First-principles data

PBE+D3 gives SrBaLi2Cl6 (P4/mmm, No. 123) (remark: doubtful: it includes the strain energy of another functional's geometry) a formation energy from the elements of -2.33 eV per atom.
GGA-PBE gives Ga4P2AsSb (Cm, No. 8) a formation energy from the elements of -0.28 eV per atom.
DFT-LDA gives Al8Mn4Ta (I4/mmm, No. 139) (remark: doubtful: it includes the strain energy of another functional's geometry) a formation energy from the elements of -0.24 eV per atom.
MACE-MPA-0 (machine-learned potential) gives Co6CuAl (P4/mmm) a formation energy from the elements of -0.03 eV per atom.
DFT-LDA predicts that Cd4CBr4 (I4/mmm, No. 139) (remark: doubtful: it includes the strain energy of another functional's geometry) has a formation energy from the elements of -0.20 eV per atom.
GGA-PBE predicts that AlGa6N7 (C2/m, No. 12) has a formation energy from the elements of -0.13 eV per atom.
PW91 predicts that TiTaN2 (P-6, No. 174) has a formation energy from the elements of -1.62 eV per atom.
SevenNet-l3i5+D3(BJ) (machine-learned potential) predicts that Al4PAs2Sb (Amm2, No. 38) has a formation energy from the elements of -0.34 eV per atom.